{"compound": "iPrOH adsorbed on hydroxylated monoclinic ZrO2(-111), with 4.5 bridging OH per nm²", "system": "associative (non-dissociative) adsorption at 0.75 nm⁻²", "method": "r2SCAN+rVV10", "remark": "a bond of the surface opens", "deformation energy of the surface [eV]": 0.73, "deformation energy of the adsorbate [eV]": 0.26, "interaction energy of the deformed adsorbate and surface [eV]": -2.39, "nonlocal dispersion term of the adsorption energy [eV]": -0.33}
{"compound": "BuNH2 adsorbed on amorphous SiO2 with 4.1 Si-CH3 per nm²", "system": "associative (non-dissociative) adsorption at 0.69 nm⁻²", "method": "r2SCAN+rVV10", "remark": "one small patch, and a learned potential made the glass", "deformation energy of the surface [eV]": 0.01, "deformation energy of the adsorbate [eV]": 0.01, "interaction energy of the deformed adsorbate and surface [eV]": -0.63, "nonlocal dispersion term of the adsorption energy [eV]": -0.39}